Within ωB97X-D3(BJ), gaseous AsOBr⁻ (doublet, anion of: bromooxoarsenic) is found to have an As–O distance of 1.650 angstrom, an As–Br distance of 2.542 angstrom and a θ(Br–As–O) of 106 deg.
the vapor-phase conversion of BBr3 and SiH3 into BBr2 and SiH3Br by an abstraction mechanism was studied in CCSD(T)//ωB97X-D3(BJ), where its ΔH_rxn at 298 K equals 29.0 kJ/mol.
The reaction Zr(CH3)3* + F* → Zr vacancy + ZrF(CH3)3(g) at a top Zr atom (originally bonded to 6 F) on (100) face of β-ZrF4 (1.54 nm² surface cell) was studied in ωB97M-V//r2SCAN+rVV10 (remark: not checked against measurements), where its etch product desorption energy equals 2.82 eV.
Within ωB97M-V//ωB97X-D3(BJ), the electron-impact fragmentation of OsO2F gas into the cation OsOF⁺ and the atomic anion O⁻ (remark: not checked against measurements; a ground state's spin is unsure; spin-contaminated) is found to have a thermochemical onset at 0 K of 13.93 eV.
F on C's site next to a vacancy of Si in 4H-SiC in P63mc (on the hexagonal site of Si and the quasi-cubic site of C, net spin 1 μB at charge +2 and 2 μB at charge +1) was studied in DD-r2SCAN (remark: may be a broken-symmetry spin state; such values missed their lab check), where its structural relaxation energy of the q = +2 state from the atomic positions of the q = +1 state equals 0.28 eV, its HR factor, q = +2, starting at the q = +1 geometry equals 4.2, its effective vibrational energy ħΩ of the charge +2 state along the +2/+1 configuration coordinate equals 54 meV, its structural relaxation energy of the q = +1 state from the atomic positions of the q = +2 state equals 0.28 eV, its HR factor, q = +1, starting at the q = +2 geometry equals 4.2 and its effective vibrational energy ħΩ of the charge +1 state along the +2/+1 configuration coordinate equals 54 meV.
Within HSE06-D3(BJ)//r2SCAN+rVV10 with a ωB97M-V cluster correction, the etch step (*O)2SiF2 + CF4(g) → (*O)SiF3 + *OCF3 (CF4 breaking the Si-O back bond; once the site has reacted with 1 HF) on amorphous SiO2 surface with a coverage of 4.1 OH/nm² (1.45 nm² slab cell, reaction at the Si with starting bonds of 1.57 and 1.58 Å to F and 1.60 and 1.61 Å to O, of which the 1.61 Å one is cleaved) (remark: r2SCAN+rVV10 missed its lab check on barriers; one patch of a glass that a learned potential made; one site of one small amorphous model; the surface is metastable, as it has a lower form) is found to have an E_act (adsorbed reactants → TS) of 3.06 eV, a ΔE‡ measured from the separated reactants of 2.86 eV, a backward activation energy Ea,b of 3.17 eV and an overall energy barrier (largest rise from any state to a later one) of 3.06 eV.
Within r2SCAN+rVV10//rev-vdW-DF2, the elementary step *Al(N(CH3)2)Cl2 → *Al(N(CH3)2)Cl + *Cl on RhAl(110) (Al/Rh-terminated) (remark: the same calculation in rev-vdW-DF2 missed its lab check) is found to have an ETS − EIS, with the adsorbed reactant as initial state of 0.15 eV and a transition-state energy referenced to the vapour-phase reactant of -2.45 eV.
Within HSE06-D3(BJ)//r2SCAN+rVV10, the reaction [C4H9S]* + Hf(NMe2)4 → NMe2* + [C4H9S]Hf(NMe2)3 (Hf(NMe2)4 = tetrakis(dimethylamido)hafnium) at a full inhibitor layer of butanethiol (bound by BuSH + OH* → C4H9S* + H2O; 3.0 per nm²), less one molecule per cell, on hydroxylated m-ZrO2(-111), bridging OH coverage 4.5 nm⁻² (1.33 nm² supercell) (remark: not checked against measurements) is found to have a ΔE, separated reactants → separated products of 0.84 eV.
Ti2AlN in P63/mmc ((10-11) top surface, current along [-12-10], single crystal with fully diffuse surfaces) was studied in r2SCAN + a Boltzmann size-effect model (remark: not checked against measurements; its bulk resistivity comes from a calculation that missed its lab check), where its square-wire resistivity at 295 K and 5 nm linewidth equals 36.6 μΩ-cm, its square-wire resistivity at 295 K and 10 nm linewidth equals 26.0 μΩ-cm and its square-wire resistivity at 295 K and 20 nm linewidth equals 20.7 μΩ-cm.
the gas-phase reaction SiCl(CH3)3 + SiF(OSiH3)3 → SiF(CH3)3 + SiCl(OSiH3)3 (second reactant: a molecular model of a fluoride; surface modeled: silica) was studied in PBE0-D3(BJ)//ωB97X-D3(BJ) (remark: not checked against measurements), where its ΔH_rxn at 298 K equals 13.0 kJ/mol.
The reaction HfCl4 → HfCl3* + Cl* at a full inhibitor layer of acetylacetone (enol) (bound by Hacac → C5H7O2* + H*; 2.6 per nm²), less one molecule per cell, on bare C54 TiSi2(001) surface (1.57 nm² supercell) was studied in rev-vdW-DF2//r2SCAN+rVV10 (remark: not checked against measurements; from a constrained structure, not a true saddle; the slab has a lower form), where its transition-state energy referenced to the reactants at infinite separation equals -2.44 eV, its surface reaction barrier starting from the adsorbed state equals 0.36 eV and its ΔETS, inhibited minus uninhibited surface, each at its best site equals 0.78 eV.
The reaction O-H* + RuCp2 → O-Ru(C5H5)* + CpH (RuCp2 = bis(cyclopentadienyl)ruthenium) on OH-terminated amorphous TiO2 (4.1 OH nm⁻²) (1.46 nm² supercell) was studied in r2SCAN+rVV10 (remark: this method missed its lab check on barriers; one patch of a glass that a learned potential made), where its surface reaction barrier starting from the adsorbed state equals 1.57 eV and its transition-state energy referenced to the reactants at infinite separation equals 0.51 eV.
Within DD-r2SCAN, a pair made of hydrogen at an interstitial site and nitrogen at an interstitial site (H_{i}–N_{i}) in monoclinic hafnium oxide in No. 14 (μ_tot(q = +2) = 0 μB, μ_tot(q = +1) = 1 μB, q = +1 in a metastable atomic configuration) (remark: one charge is never the lowest (negative U); the host also self-traps holes; such values missed their lab check) is found to have an emission FWHM at 0 K for hole capture in charge state +1 of 0.55 eV.
the BH2N(C(CH3)(NCH3))(CH3) surface species on ruthenium (10-15) was studied in detailed balance with unit sticking on RPBE//rev-vdW-DF2 (remark: the same calculation in rev-vdW-DF2 missed its lab check on binding energies), where its log10 k_des(200 °C) in s⁻¹ equals 3.6, its log10 k_des(300 °C) in s⁻¹ equals 6.5 and its log10 k_des(400 °C) in s⁻¹ equals 8.5.
Within hybrid DFT (HSE06), Ga on Si's site in Si2ON2 in Cmc21 (remark: a further charge may be stable; a lower state may be missing; a charge may not be stable; not checked against measurements) is found to have a highest stable defect charge state of 1 e.
the gas-phase ion-pair formation e⁻ + GeBrI → GeBr⁺ + I⁻ + e⁻ was studied in r2SCAN-D4//ωB97X-D3(BJ) (remark: not checked against measurements), where its thermochemical onset at 0 K equals 7.19 eV.
the gas-phase dissociation Zr(CF3)Cl3⁺ (rearranged) → ZrCl3 + CF3⁺ was studied in ωB97M-V//ωB97X-D3(BJ) (remark: not checked against measurements), where its dissociation energy at 0 K equals 2.08 eV.
The band of the antisymmetric deformation of GeH3 bonded to Si (2 modes per cell) at the reacting site after the step GeH4(g) → GeH3* + H* (at the two atoms of one dimer (bare Si and bare Si)) on clean Si0.25Ge0.75(001)-2×1 (cell area 2.5 nm²) was studied in DFT (PBEsol) (remark: not checked against measurements; the product may have lower forms), where its IR band intensity per simulation cell (electric field along the surface normal) equals 1.7 km/mol.
The reaction [C5HF6O2]* + Mo(CO)6 → [C5HF6O2]Mo(CO)5* + CO at a full inhibitor layer of hexafluoroacetylacetone (enol) (bound by Hhfac + NH2* → C5HO2F6* + NH3; 1.7 per nm²) on amorphous Si3N4 with surface densities of 4.3 NH2 and 4.3 NH per nm² (1.16 nm² periodic slab, gas held at 10 Pa) was studied in transition-state theory on rev-vdW-DF2//r2SCAN+rVV10 (remark: not checked against measurements; its edge-sharing tetrahedra may be unusually reactive; one patch of a glass that a learned potential made; the slab has a lower form; with estimated vibrations), where its Arrhenius activation energy of the reaction from the adsorbed state at 250 °C equals 1.67 eV, its log10 of the first-order rate constant for reaction of the adsorbed species, in s⁻¹, at 250 °C equals -3.8, its log10(k_rev/s⁻¹) at 250 °C equals 7.2 and its log10 of the reactive uptake coefficient at 250 °C equals -17.9.
Within r2SCAN+rVV10, layered hexagonal (held flat) AlN with Ca on 4.17% of the cation sites and Ti on 4.17% of the cation sites (stress-free, one quasi-random Al44Ca2Ti2N48 cell) is found to have an effective CN of Al of 4.6, a mean bond length of aluminum atoms of 1.952 angstrom, an effective CN of Ca of 5.0, a mean bond length of calcium atoms of 2.199 angstrom, an effective CN of Ti of 4.8 and a mean bond length of titanium atoms of 1.990 angstrom.
The reaction Si-H + NH3 → Si-NH2 + H2 of one molecule with one Si-H bond in hydrogenated a-SiC containing 42 atom % H (Si40C44H60 supercell) (at one 1.49 Å bond picked as typical, with the attacked Si bonded to 1 H, 2 C and 1 Si, and the leaving H to 1 Si) was studied in PBE0-D3(BJ) on r2SCAN+rVV10 geometries (remark: the glass is a bond-switching model), where its calculated Eg(Γ) before the molecule arrives equals 4.32 eV, its calculated reactant-state energy gap of the cell at the Gamma point (molecule alongside) equals 4.33 eV, its calculated E_LUMO − E_HOMO at Γ for the TS cell equals 4.33 eV and its calculated Γ-point band gap of the product supercell equals 4.34 eV.
Within r2SCAN-D4//ωB97X-D3(BJ), the gas-phase dissociative electron attachment e⁻ + IrH(PF3)2 → Ir(PF3)2 + H⁻ (remark: not checked against measurements) is found to have a thermochemical onset at 0 K of 2.50 eV.
Within LAK on r2SCAN geometries, an O atom (bonded to 3 Ga at 1.85 to 1.89 Å) (the higher in coupling of 2 such) in amorphous GaZnO_x (Ga/Zn = 1/1) (defect-free, melt-quenched sample 1) (remark: such values missed their lab check; a learned potential made the glass) is found to have an oxygen-17 quadrupolar coupling C_Q of 5.44 MHz.
gas-phase YFCl2 fragmenting into YCl2 and atomic fluorine was studied in PBE0-D3(BJ)//ωB97X-D3(BJ) (remark: not checked against measurements), where its dissociation energy at 0 K equals 6.63 eV.
an O vacancy near the o-Hf0.5Zr0.5O2(100)/a-SiO2 interface (3.0 Å from interface 1 in a-SiO2, coordinated by 2 Si) was studied in hybrid DFT (HSE06) (remark: one site in one model; a metastable level; this method missed its lab check; includes rebonding), where its vertical level above valence band of orthorhombic Hf0.5Zr0.5O2 (charge +1 to +2) equals 0.52 eV, its E_relax after vertical transition (+1 → +2) equals 2.31 eV and its configuration coordinate displacement ΔQ for the +2/+1 transition equals 8.5 amu^½ Å.
The etch step H(g) → H (on its neighbour Si), with the surface's Si-Si parted (the first reaction of H• near the Si-Si back bond of (*Si)2(*SiH)SiH) on Si(100)(2×1)-H, one H atop each dimer atom (1.18 nm² surface cell) was studied in HSE06-D3(BJ)//r2SCAN+rVV10 with a ωB97M-V cluster correction (remark: not checked against measurements), where its energy change from the separated reactants to the product equals -0.96 eV.
GaCl3 over Ir(111) partly covered by a (2×2) O adlayer of one-quarter monolayer in fcc threefold hollows (coverage 0.98 × 10¹⁴ cm⁻², molecular state) was studied in r2SCAN+rVV10 (remark: at best metastable, as a reacted form is lower in r2SCAN+rVV10), where its minimum Cl-Ir distance between adsorbate Cl and surface Ir equals 2.44 angstrom, its minimum Ga-O distance between adsorbate Ga and surface O equals 1.90 angstrom and its largest change in d(Ga–Cl) from the free to the adsorbed molecule equals 0.199 angstrom.
oxygen interstitial near the heterointerface of an amorphous Al2O3 film on amorphous InGaZn4O7 (within amorphous InGaZn4O7, 2.5 Å off interface 2, attached to 3 In in charge state q = 0, to 3 In in charge state q = -2) was studied in TASK (remark: one site in one model; the glass itself may hold the carrier; includes a wider rearrangement of the stack; the defect moves or rebonds away from this site; not converged with the cell's size; the same calculation in HSE06 missed its lab check), where its defect level (0/-2) above EV of a-InGaZn4O7 equals 0.82 eV.
Within LAK on r2SCAN geometries, an O atom (bonded to 2 In and 2 Zn at 1.92 to 2.30 Å) in InGaZnO4 in a low-density amorphous state at 5.53 g/cm³ (defect-free, melt-quenched sample 8) (remark: such values missed their lab check; a learned potential made the glass) is found to have an oxygen-17 quadrupolar coupling C_Q of 2.25 MHz.
the bond-breaking step that turns adsorbed Ti(NH3)F4 into adsorbed Ti(NH3)F3 plus fluorine adatom on N/Ti-terminated TiN(100) was studied in rev-vdW-DF2 (remark: this method puts whole depositions too far uphill), where its reaction energy with each species adsorbed separately equals 1.08 eV.
P42/nmc tetragonal HfO2 containing 6.25% tellurium on the metal sites (σ = 0, single SQS configuration, Hf30Te2O64) was studied in DFT (PBEsol) (remark: not checked against measurements; the tetragonal cell is distorted, and is tetragonal only on average), where its direction-averaged optical permittivity equals 5.30.
Within r2SCAN+rVV10, Ge_Sn point defect in suspended monolayer 1T-SnS2 (remark: such values missed their lab check) is found to have a (−/2−) thermodynamic transition level above the valence band edge of 2.77 eV, a (−/2−) thermodynamic transition level below the conduction band edge of -0.81 eV, a (-1/-2) charge transition level relative to the vacuum level of -4.35 eV, a (2+/0) thermodynamic transition level above the valence band edge of -0.13 eV, a (2+/0) thermodynamic transition level below the conduction band edge of 2.08 eV and a (+2/0) charge transition level relative to the vacuum level of -7.24 eV.